PbZrO3 [Imma], Ga substituting for Pb, 1 in 8 by HSE -> computed HOMO-LUMO energy gap ΔE$_{HL}$ 1.604 eV, net spin magnetization integrated over the cell 1 μ_B
Ru6Al5P [Immm], (001) surface, 6.3 Å film by r²SCAN -> E$_{vac}$ − E$_{F}$ 4.74 eV
In2NP [Cm], O substituting for P (site 3 of 3), 1 in 9 by r²SCAN -> ΔE$_{sub}$ -1.94 eV
Sr$_{3}$Ti$_{2}$O$_{6}$ [I4/mmm], (101)-oriented surface, d$_{slab}$ = 7.6 Å by PBEsol+DMFT -> max. long-lived d moment (PM state) 0.902 μ_B, largest instantaneous d-shell magnetic moment 1.396 μ_B
MgZr$_{2}$Pd$_{9}$ [P4/mmm] by r²SCAN -> lattice constant a 3.985 Å, unit-cell parameter c 11.91 Å
SrSnS$_{2}$ [Pmn2$_{1}$], (100)-oriented surface, d$_{slab}$ = 4.1 Å by HISS -> conduction band minimum below the vacuum level 2.20 eV
silver nickel oxide [C2/c], (001)-oriented surface, d$_{slab}$ = 9.9 Å by DFT-LDA (remark: doubtful: it includes the strain energy of another functional's geometry) -> surface energy σ 1.04 J m-2
In$_{4}$Ga$_{4}$Se$_{5}$Te$_{3}$ [Pm], neutral antisite Te on the Se sublattice (site 2 of 5), cell size N$_{atoms}$ = 32 by HSE06+D3(BJ) -> computed largest energy gap near the Fermi level 1.198 eV, computed HOMO-LUMO energy gap ΔE$_{HL}$ 1.198 eV
HfTiZr$_{2}$Se$_{2}$Te$_{6}$ [P1] by HSE06+D3(BJ) -> computed E$_{g}$ 0.00 eV
TaWMo$_{2}$Se$_{8}$ [Cm], neutral antisite Mo on the Se sublattice (site 8 of 8), 24-atom supercell, referenced to the pure elements by rVV10 -> defect formation enthalpy ΔH$_{f}$ 3.64 eV
Ti$_{5}$TaCo$_{6}$ [Cmmm] by GGA-PBEsol -> bulk modulus K 185 GPa
Hf$_{3}$Zr$_{6}$N [Cmc2$_{1}$] by HSE -> computed E$_{g}$ 0.00 eV
Sr$_{2}$RuRhSi$_{2}$ [P$\bar{4}$m2], Ge atom occupying a Si lattice site, 6.25% Ge doping by GGA-PBEsol -> density of states within about 0.4 eV of the Fermi energy 0.534 states/eV per atom
Pb3O4 [P42/mbc], Mn substituting for Pb (3-fold site), 1 in 12 by vdW-DF-cx (remark: doubtful: the moment doesn't fit the electron count, so bands are partly filled on this k-mesh) -> net spin magnetization integrated over the cell 3.226 μ_B, highest spin magnetic moment among all atomic sites 3.394 μ_B
LaPd$_{4}$Sn$_{2}$ [I4/mcm], (101)-oriented surface, d$_{slab}$ = 14.6 Å by r²SCAN -> density of states within about 0.2 eV of the Fermi energy 0.493 states/eV per atom
AgSbS2 [P4mm], (100) surface, 8.2 Å film by WC (remark: doubtful: it includes the strain energy of another functional's geometry) -> surface energy σ 0.25 J m-2
A15 Nb$_{3}$Pt, Cu atom occupying a Pt lattice site, site fraction 1/8 by r2SCAN+rVV10 -> density of states within about 0.4 eV of the Fermi energy 1.001 states/eV per atom
BaLa$_{2}$Se$_{3}$ [P$\bar{3}$m1], Cl atom occupying a Se lattice site (next to 3 Ba and 3 La), site fraction 1/12 by r2SCAN+SOC (remark: doubtful: it includes the strain energy of another functional's geometry) -> ΔE$_{sub}$ 0.63 eV
Zr5S2 [P-1], neutral H interstitial, 28-atom cell, S-rich by r²SCAN -> defect formation enthalpy ΔH$_{f}$ -0.58 eV
VPt$_{8}$, (110)-oriented film, thickness ≈ 12 Å by GGA-PBEsol -> lattice constant a 3.861 Å, cell length b 11.72 Å, mean nearest-neighbour distance 2.647 Å, distance between the outermost atomic planes 9.605 Å
CaHfV$_{2}$O$_{8}$ [I$\bar{4}$m2] by r²SCAN -> m$_{e}$* 1.00 m₀
Zr$_{2}$VTe$_{6}$, neutral missing Te atom (next to 1 V and 2 Zr) in a sheet, 27-atom supercell, referenced to the pure elements by TM (remark: doubtful: it includes the strain energy of another functional's geometry) -> defect formation enthalpy ΔH$_{f}$ 2.30 eV
Zr$_{2}$N$_{2}$O [C2/m], (001)-oriented surface, d$_{slab}$ = 13.4 Å by GGA-PBEsol -> computed E$_{g}$ 0.00 eV
Y$_{3}$Sc$_{2}$Sb$_{3}$ [P6$_{3}$/mcm] by r2SCAN+SOC (remark: doubtful: it includes the strain energy of another functional's geometry) -> ΔH$_{f}$ -1.08 eV atom⁻¹
Pt$_{3}$GeBi$_{5}$ [P31m] by PET-OMAD-S (machine-learned potential) -> lowest Γ-point phonon frequency excluding acoustic modes (imaginary reported as negative) 48.72 cm⁻¹
InGa$_{3}$As$_{2}$Sb$_{2}$ [C2] by B3LYP -> computed largest energy gap near the Fermi level 0.814 eV, computed HOMO-LUMO energy gap ΔE$_{HL}$ 0.814 eV
VRu$_{3}$Ge$_{2}$ [P4/mmm] by GGA-PBEsol -> lowest Γ-point phonon frequency excluding acoustic modes (imaginary reported as negative) 108.1 cm⁻¹
Ba3SiO [Pnma], (001) surface, 11.1 Å film by HSE -> mean nearest-neighbour distance 2.783 Å, slab thickness d between the centres of the outermost atoms 10.26 Å, shortest interatomic distance 2.499 Å
Zr$_{2}$NbBi [P4/mmm], (110)-oriented surface, d$_{slab}$ = 10.4 Å by HSE -> computed E$_{g}$ 0.00 eV
CsTlCu2Cl4 [I222], (100) surface, 7.4 Å film by MACE-MPA-0+D3(BJ) (machine-learned potential) -> surface energy σ 0.18 J m-2
SbS$_{2}$ [C2/m], nanosheet, 4 monolayers by r2SCAN+D4 -> conduction band minimum below the vacuum level 3.64 eV
TiMo$_{3}$Te$_{8}$ [Cm], Cl atom occupying a Te lattice site (site 1 of 4), site fraction 1/16 by HSE -> density of states within about 0.4 eV of the Fermi energy 0.196 states/eV per atom